DFT results

We ran DFT (r2SCAN) on ZnAsP (I2_12_12_1) (remark: without LO-TO splitting) and found that its top zone-centre optical mode is 385 cm⁻¹.